ωB97M-V/SMD//B3LYP-D4 gives V-O bond breaking by OH⁻(aq) in V$_2$O$_5$ modeled as a VO(OH)$_2$-OVO(OH)$_2$ cluster (hydrolysis in 1 M etchant with 3 extra explicit solvent waters) (remark: this method missed its lab check; includes the metal's uptake of water; the metal may hold too few waters; forms with a further bridge, which can be much lower, were left out) a ΔG of the reactant complex vs. separated reactants (25 °C) of -63.5 kJ/mol, a free energy barrier to V–O bond breaking measured from the isolated reactants at 25 °C of -23.4 kJ/mol and a ΔG(separated reactants → product complex) at 25 °C of -34.6 kJ/mol. LAK on r²SCAN geometries gives an In atom (neighbours O at 2.07, 2.12, 2.21, 2.23, 2.24 and 2.40 Å; nearest metal Ga at 3.03 Å; 2.66 Å from the defect) at interstitial H (charge +1; as a hydroxyl; nearest metals In at 2.7 Å, Ga at 2.9 Å, In at 2.9 Å, Ga at 3.2 Å and Ga at 3.3 Å) in amorphous In-Ga-Zn oxide (In:Ga:Zn = 1:2:1) (remark: such values missed their lab check, which had only other elements; a learned potential made the glass; includes a lasting rearrangement of the glass; the sign means little, as η is near 1) a ¹¹⁵In quadrupolar coupling constant C_Q of 172 MHz and an EFG tensor asymmetry of 0.88. r²SCAN+SOC gives intermetallic Zr$_5$Sn$_4$ (P6$_3$/mcm) (at the r2SCAN equilibrium geometry) a ⟨v$_F$⟩ of 3.77 ×10⁵ m/s. r2SCAN meta-GGA gives Al on Zn's site next to interstitial O in InGaZnO4 (P2/m) (with its cations ordered, in its lowest form at each charge) (remark: not checked against measurements) a lowest diagonal component of the elastic dipole tensor in its principal axes, for charge state +1 and a Fermi level at the valence band edge (positive if it swells the crystal) of 5.9 eV, a P$_2$ (principal elastic dipole components ordered P$_1$ ≤ P$_2$ ≤ P$_3$, positive = expansive), q = +1, E$_F$ = E$_{VBM}$ of 7.7 eV and a largest principal value of the elastic dipole tensor in charge state +1 with the Fermi level at the VBM (positive for lattice expansion) of 15.6 eV. GGA-PBEsol gives Pca2₁ ZrO$_2$ with 6.25% Ge on the cation sites ((111) film, -2% epitaxial strain, one Zr$_{30}$Ge$_2$O$_{64}$ SQS supercell) (remark: not checked against measurements) a mean strain-clamped static permittivity, electronic plus ionic of 28.8, a film k value (static, out-of-plane, fixed strain) of 32.2, a mean optical dielectric constant of 5.45, a static dielectric constant along the long a axis at fixed strain of 21.1, a clamped static relative permittivity along b of 29.0 and a static k value along the polar c axis at fixed strain of 36.4. PBEsol ΔSCF on r²SCAN+rVV10 geometries gives a Cl atom (bonded to 3 Ru of the surface) of reacted ClF3 (split into Cl (on Ru) and 3 × F (on Ru)) on Ru(0001) slab with an ordered (2×2) overlayer of O adatoms in threefold hcp positions (¼ monolayer) (surface coverage 0.99 nm⁻²) (remark: its lab check passed, but had no case like this; other products may be lower) a binding energy of the Cl 2p3/2 photoemission line (zero at the Fermi level, calibrated using one measured line) of 198.70 eV. r²SCAN on r²SCAN+rVV10 geometries predicts that 2H-WSe$_2$ (space group P63/mmc) with Ta replacing 3.12% of the W atoms (5.0×10²⁰ cm⁻³) (bulk layered compound, periodic impurities in the neutral charge state, lattice vectors from r2SCAN+rVV10 before doping, SOC off) (remark: not checked against measurements) has a doped-to-undoped band velocity ratio at the Fermi surface, corrected for supercell band folding of 0.97, a spectral weight of the unfolded band at the Fermi surface of 79 %, a relative Ta weight in the band's Fermi-surface states of 6.0 % and a pre-doping band weight on the replaced atom at E$_F$ of 2.3 %. HSE06 on r²SCAN+rVV10 geometries predicts that Ca-doped tetragonal (P42/nmc) Hf$_{0.5}$Zr$_{0.5}$O$_2$ with Ca on 3.12% of cation sites and compensating vacancies on 1.56% of O sites (lattice-matched to the polar phase's (111) plane under +2% biaxial strain, own minimum-energy orientation, cation disorder from a single Zr$_{16}$Hf$_{15}$CaO$_{63}$ SQS) (remark: not checked against measurements; the tetragonal cell is distorted, and is tetragonal only on average) has a calculated band-gap energy (counting any defect levels) of 5.59 eV. RPBE//r²SCAN+rVV10 predicts that the ligand transfer F* + SiBr4 → Br* + SiFBr3, which hands Br to a top Hf atom (originally bonded to 5 F and 1 O) on amorphous HfO$_2$ surface with an F coverage of 6.7 nm⁻² (lateral cell area of 1.19 nm²) (remark: not checked against measurements; one patch of a glass that a learned potential made; the surface is metastable, as it has a lower form) has an adsorption energy of the unreacted molecule (negative = exothermic) of 0.37 eV, a ΔE (separated reactants → separated products) of -0.13 eV, a ΔE$_{rxn}$ (separated reactants → adsorbed products, before desorption) of 0.24 eV and an E$_{des}$ of the gaseous product of -0.38 eV. B2GP-PLYP-D3(BJ)//ωB97X-D3(BJ) gives the VCl$_3$ + NCO dissociation channel of the isolated VCl$_3$(NCO) molecule (remark: not checked against measurements) a bond cleavage energy at 0 K of 3.62 eV. transition-state theory on rev-vdW-DF2//r²SCAN+rVV10 predicts that the reaction Hf(NMe2)4 → Hf(NMe2)3* + NMe2* (Hf(NMe2)4 = tetrakis(dimethylamido)hafnium) at a full inhibitor layer of bis(dimethylamino)dimethylsilane (bound by SiMe2(NMe2)2 → SiC6H17N2* + ½ H2; 2.0 per nm²) on bare Mo(110) (1.54 nm² cell, gas at 10 Pa) (remark: not checked against measurements; from a constrained structure, not a true saddle; the final products' energy is unknown; the inhibitors move aside, over an unknown barrier; with estimated vibrations) has a log10(r$_{net}$ / s⁻¹) per site at 150 °C, competing reactions neglected of -47.4, a log10(r$_{net}$ / s⁻¹) per site at 250 °C, competing reactions neglected of -39.6 and a log10(r$_{net}$ / s⁻¹) per site at 350 °C, competing reactions neglected of -34.2. transition-state theory on ωB97M-V//r²SCAN+rVV10 with a CCSD(T) cluster correction gives the reaction H* + H* → H2(g) (recombinative desorption) at the two atoms of one dimer (Si-H and Si-H) on strained Si(001)-2x1:H (−3.0% in-plane, negative for compression) (2.22 nm² slab cell) (remark: r2SCAN+rVV10 missed its lab check on barriers) a log10 of k in 1/s for the activated step at a temperature of 400 °C of -8.1, a log10 of k in 1/s for the activated step at a temperature of 600 °C of -3.2, a log10 of k in 1/s for the activated step at a temperature of 800 °C of -0.1 and a log10 of k in 1/s for the activated step at a temperature of 1000 °C of 2.1. r²SCAN+rVV10 gives CH4 adsorbed on hydroxylated β-Ga2O3(010), with 5.8 terminal OH and 5.8 bridging OH per nm² (coverage 0.73 per nm², intact) (remark: not checked against measurements) an adsorption energy, defined as E(adsorbate/surface) − E(surface) − E(free adsorbate) of -0.25 eV. ωB97M-V/SMD//B3LYP-D4 with no outer waters predicts that aqueous [W(OH)2(H2O)4]²⁺ (octahedral, triplet) has an IAO net charge q(W) of 1.81 e, an IAO charge per coordinated H2O (avg.) of 0.23 e, a mean q$_{IAO}$ per OH ligand of -0.37 e, a max q$_{IAO}$(H) of 0.458 e and a spin population on W of 1.89. B2GP-PLYP-D3(BJ)//ωB97X-D3(BJ) gives gaseous AlF3(C2H4) (name: (ethylene)trifluoroaluminium) (remark: not checked against measurements) a VIE of 12.51 eV, an IP_ad (cation is a complex of weakly interacting fragments) of 10.54 eV, an adiabatic electron affinity (rearranged anion) of 1.36 eV and a vertical detachment energy of the rearranged anion of 2.73 eV. transition-state theory on ωB97M-V//r²SCAN+rVV10 predicts that the ligand transfer F* + AlH(CH3)2 → H* + AlF(CH3)2, which hands H to a top Zr atom (originally bonded to 6 F) on ZrF$_4$ (β polymorph), (100) surface (lateral cell area of 1.54 nm²) (remark: r2SCAN+rVV10 missed its lab check on barriers; a higher saddle may lie on the way; a lower path may exist; the products lie above the transition state) has a log10 of the first-order rate constant in s⁻¹ for reaction of the adsorbed reactant at 150 °C of 6.7, a log10 of the first-order rate constant in s⁻¹ for reaction of the adsorbed reactant at 250 °C of 7.8 and a log10 of the first-order rate constant in s⁻¹ for reaction of the adsorbed reactant at 350 °C of 8.5.